Simulation summary

crystal  system  functional  remark  result
clean Cu(100) surface  reaction Hf(NEtMe)4 → C12H31HfN4* + H* (by C-H scission; Hf(NEtMe)4 = tetrakis(ethylmethylamido)hafnium), lateral cell area 1.01 nm², under 10 Pa of gas  transition-state theory on r2SCAN+rVV10  this method missed its lab check on sticking probabilities; assumes that the H is carried off; crowded by its periodic images  log10 of the net rate per site in s⁻¹ at 150 °C, ignoring competing reactions 3.6; log10 of the net rate per site in s⁻¹ at 250 °C, ignoring competing reactions 4.0; log10 of the net rate per site in s⁻¹ at 350 °C, ignoring competing reactions 4.0; log10 of the net rate per site in s⁻¹ at 450 °C, ignoring competing reactions 3.8
amorphous Al2O3 with 7.2 OH/nm²  reaction [C8H11O2Si]* + Mo(CO)6 → [C8H11O2Si]Mo(CO)5* + CO at a full inhibitor layer of trimethoxy(phenyl)silane (bound by SiPh(OMe)3 + H* → SiC8H11O2* + CH4O; 1.8 per nm²), less one molecule per cell,, lateral cell area 1.11 nm², under 10 Pa of gas  transition-state theory on rev-vdW-DF2//r2SCAN+rVV10  not checked against measurements; one patch of a glass that a learned potential made; the slab has a lower form; with estimated vibrations  log10 of the net rate per site in s⁻¹ at 150 °C, ignoring competing reactions -10.5; log10 of the net rate per site in s⁻¹ at 250 °C, ignoring competing reactions -8.6; log10 of the net rate per site in s⁻¹ at 350 °C, ignoring competing reactions -7.3
clean Ru(0001) surface  reaction CoCp2 → C10H9Co* + H* (by C-H scission; CoCp2 = bis(cyclopentadienyl)cobalt) at a full inhibitor layer of butanethiol (bound by BuSH → C4H9S* + ½ H2; 5.7 per nm²), lateral cell area 1.57 nm², under 10 Pa of gas  transition-state theory on r2SCAN+rVV10  not checked against measurements; a structure isn't fully relaxed; from a constrained structure, not a true saddle; the final products' energy is unknown; the inhibitors move aside, over an unknown barrier; with estimated vibrations  log10 of the net rate per site in s⁻¹ at 150 °C, ignoring competing reactions -49.7; log10 of the net rate per site in s⁻¹ at 250 °C, ignoring competing reactions -40.3; log10 of the net rate per site in s⁻¹ at 350 °C, ignoring competing reactions -34.0
amorphous SiO2 with 4.1 OH/nm²  reaction [C6H5O3P]H* + MoO2Cl2 → [C6H5O3P]MoO2Cl* + HCl at a full inhibitor layer of phenylphosphonic acid (bound by PhPO3H2 + OH* → PC6H6O3* + H2O; 3.4 per nm²), lateral cell area 1.45 nm², under 10 Pa of gas  transition-state theory on HSE06-D3(BJ)//r2SCAN+rVV10  not checked against measurements; one patch of a glass that a learned potential made; the slab has a lower form; with estimated vibrations  log10 of the net rate per site in s⁻¹ at 250 °C, ignoring competing reactions -2.4; log10 of the net rate per site in s⁻¹ at 400 °C, ignoring competing reactions -2.0; log10 of the net rate per site in s⁻¹ at 550 °C, ignoring competing reactions -1.8
amorphous HfO2 with 6.7 OH/nm²  reaction O-[C4H12NSi]* + MoO2Cl2 → O-MoO2Cl* + [C4H12NSi]Cl at a full inhibitor layer of bis(dimethylamino)dimethylsilane (bound by SiMe2(NMe2)2 + H* → SiC4H12N* + C2H7N; 1.7 per nm²), less one molecule per cell,, lateral cell area 1.19 nm², under 10 Pa of gas  transition-state theory on HSE06-D3(BJ)//r2SCAN+rVV10  not checked against measurements; one patch of a glass that a learned potential made; with estimated vibrations  log10 of the net rate per site in s⁻¹ at 250 °C, ignoring competing reactions -6.4; log10 of the net rate per site in s⁻¹ at 400 °C, ignoring competing reactions -4.3; log10 of the net rate per site in s⁻¹ at 550 °C, ignoring competing reactions -3.7
pristine (100) surface of TiN  reaction Ru(cymene)(chd) → Ru(cymene)* + chd* (Ru(cymene)(chd) = (1,3-cyclohexadiene)(p-cymene)ruthenium) at a full inhibitor layer of aniline (bound by aniline → C6H6N* + ½ H2; 4.5 per nm²), lateral cell area 1.78 nm², under 10 Pa of gas  transition-state theory on rev-vdW-DF2//r2SCAN+rVV10  not checked against measurements; a surface atom is drawn up, over an unknown barrier; from a constrained structure, not a true saddle; the final products' energy is unknown; with estimated vibrations  log10 of the net rate per site in s⁻¹ at 150 °C, ignoring competing reactions -70.5; log10 of the net rate per site in s⁻¹ at 250 °C, ignoring competing reactions -57.5; log10 of the net rate per site in s⁻¹ at 350 °C, ignoring competing reactions -48.6
Si(100)-(2×1), with one H on each dimer atom  reaction Hf(OiPr)4 → HfC12H28O4(H)* (in which the surface's Si-H bond parts, with what it took from the surface in brackets; Hf(OiPr)4 = tetraisopropoxohafnium), 2.36 nm² cell, gas at 10 Pa  transition-state theory on rev-vdW-DF2//r2SCAN+rVV10  this method missed its lab check on sticking probabilities; other bonds change too; the product can fall back, so it assumes a further step that takes 1 s; with estimated vibrations  log10 of the net rate per site in s⁻¹ at 150 °C, ignoring competing reactions -12.4; log10 of the net rate per site in s⁻¹ at 250 °C, ignoring competing reactions -13.3; log10 of the net rate per site in s⁻¹ at 350 °C, ignoring competing reactions -13.8; log10 of the net rate per site in s⁻¹ at 450 °C, ignoring competing reactions -14.2
clean W(110) surface  reaction Hf(NMe2)4 → C8H23HfN4* + H* (by C-H scission; Hf(NMe2)4 = tetrakis(dimethylamido)hafnium) at a full inhibitor layer of (tert-butyl)(dimethylamino)dimethylsilane (bound by SiMe2(tBu)(NMe2) → SiC8H20N* + ½ H2; 2.0 per nm²), less one molecule per cell,, lateral cell area 1.48 nm², under 10 Pa of gas  transition-state theory on optB88-vdW//r2SCAN+rVV10  not checked against measurements; an unconfirmed saddle; with estimated vibrations  log10 of the net rate per site in s⁻¹ at 150 °C, ignoring competing reactions 1.7; log10 of the net rate per site in s⁻¹ at 250 °C, ignoring competing reactions 0.1; log10 of the net rate per site in s⁻¹ at 350 °C, ignoring competing reactions -1.0